Ge0.75Rh0.25Se (Pnma), random alloy by r2SCAN+rVV10 (remark: The cell didn't keep the structure that is given, since its atoms moved up to 2.2 Å from their sites, so its values are those of a distorted form) → volume 21 Å³/atom
defect chalcopyrite ZnGa2Te4 (I-4), interstitial Te by hybrid DFT (HSE06) → transition level above valence band (+2/0) 0.30 eV, transition level below conduction band (+2/0) 1.50 eV, transition level above valence band (0/-1) 1.68 eV, transition level below conduction band (0/-1) 0.12 eV
monoclinic ZrTeSeS(001) surface (P21/m, #11), Te termination above Se by r2SCAN+rVV10 → outer atoms move out from slab middle (Te) 0.01 Å
MgBeTe2 (I-42d), (102) surface, ending in Te over Mg2Be2Te2, from the bulk band edges by r2SCAN+rVV10 → ionization energy 5.8 eV
tetragonal Ag4CuF5(110) surface (I4/m, #87), a half layer of Ag termination above F by DFT (r2SCAN) → mean surface energy 0.60 J/m², mean tensile surface stress averaged over directions 0.2 N/m
tetragonal ZrSnTe (P4/nmm, #129), dilute-limit Ru incorporation by DFT (r2SCAN) (remark: it replaces Sn) → heat of solution at saturation 1.21 eV, change of volume -12.5 Å³ per solute atom
triclinic YCuW2O8 (P-1, #2), N-on-O substitution, Wyckoff position 2i (0.46, 0.3, 0.52) by r2SCAN with HSE06 band edges (remark: further charges may be stable) → unpaired electrons (charge 0) 1, unpaired electrons (charge -1) 0.00
monoclinic uranyl selenite(001) surface (P21/m, #11), Se termination above 2 O by r2SCAN+rVV10 → tensile surface stress averaged over directions -0.5 N/m